Computed values

* Ni₂Cu₃ (space group #12): DFT (LDA) (remark: doubtful) density of states N(E) averaged over approximately E_F ± 0.2 eV 0.711 states/eV per atom
* cristobalite-type BPO₄ (space group #82): RPBE (remark: doubtful: it includes the strain energy of another functional's geometry) formation energy per atom -2.13 eV/atom
* NaLiMn₂S₄ (space group #25): WC (remark: not the ground state) maximum local spin moment 3.758 μB
* CsSrBrCl₂ (space group #99): rev-vdW-DF2 Debye temperature from elastic constants 167.6 K
* ordered Rb₀.₅Li₀.₅F(001) surface (space group #15), 11.6 Å slab: DFT-PBE (remark: doubtful) calculated electronic band gap 5.67 eV
* ordered InP₀.₅As₀.₅ (space group #25), neutral As monovacancy (VAs) (site 3 of 3), relative to the pure elements, supercell of 24 atoms: DFT-PBEsol (remark: doubtful: it includes the strain energy of another functional's geometry) formation enthalpy 2.56 eV
* CrPSe₄ (space group #12), two-dimensional (2D) nanosheet, thickness of 2 layers: DFT (LDA) total magnetic moment per atom 0.49 Bohr magnetons per atom
* SnGeS2 (space group Pmc21), sheet, 2 layers: HSE06@PBE (remark: doubtful) VBM depth below vacuum 5.19 eV
* ordered Sn₀.₅Ge₀.₅Te(010) surface (space group #8), 8.6 Å slab: HSE06@PBE calculated minimum direct energy gap 1.194 eV
* ZrVC2 (space group R-3m): DFT-PBEsol volume per atom 10.6 Å3/atom
* Li₃Bi(0001) surface (space group #194), 12.7 Å slab: SCAN E_vac − E_CBM 2.14 eV
* KTiZrSnO₆ (space group #8): DFT (LDA) (remark: doubtful: the average over energy may be far from the value at the Fermi level itself, and can even change the other way) density of states N(E) averaged over approximately E_F ± 0.4 eV 0.247 states/eV per atom
* ordered Zr₀.₅Ti₀.₅H (space group #47): DFT-PBEsol cell parameter a 3.026 Å, cell length b 3.104 Å, unit cell dimension c 4.769 Å
* CdPb₂Br₆, two-dimensional (2D) nanosheet: vdW-DF-cx E_vac − E_CBM 3.54 eV
* CaNiPI (space group #160), two-dimensional (2D) nanosheet, thickness 1 layer: DFT-PBE density of states N(E) averaged over approximately E_F ± 0.2 eV 0.811 states/eV per atom
* MgCdZn₂O₄ (space group #6): DFT-PBE average distance from Cd to its 4 nearest neighbors 2.201 Å, average distance from Mg to its 4 nearest neighbors 2.019 Å
* PtSeTe(11-20) surface (space group #156), 9.8 Å slab: DFT-PBE density of states N(E) averaged over approximately E_F ± 0.2 eV 0.289 states/eV per atom
* ordered Hf₀.₅Zr₀.₅O₂ (space group #65), neutral Hf monovacancy (VHf), 24-atom supercell: RPBE (remark: doubtful) total spin magnetic moment of the cell 3.998 μB
* BaSr₂PbO (space group #123): PBE+D3(BJ) highest Γ-point phonon frequency of the simulation cell 253.1 cm⁻¹, enthalpy of mixing ΔH_mix from the Pm-3m end members Ba₃PbO and Sr₃PbO 21.96 meV per atom
* Ni2TaCo6Al3 (space group Pmm2): EAM (force field) incompressibility 133 GPa
* Al2AsP (space group Pmc21), (010) surface, 13.6 Å film: DFT-PBE calculated electronic band gap 1.34 eV
* InSbTe₃ (space group #160), two-dimensional (2D) nanosheet, thickness of 2 layers: PBE+D3(BJ) average nearest-neighbour interatomic distance 2.980 Å, vertical distance between the top and bottom atoms 16.92 Å, avg. interlayer spacing 9.810 Å
* Hf₂Zr₂C₃N(11-20) surface (space group #166), 4.9 Å slab: DFT (LDA) density of states N(E) averaged over approximately E_F ± 0.2 eV 0.477 states/eV per atom
* SnS₂ (space group #227): DFT (LDA) (remark: doubtful: it includes the strain energy of another functional's geometry) formation energy per atom -0.51 eV/atom [measured: SnS2 (P-3m1): formation enthalpy -153.5 kJ/mol (298 K)]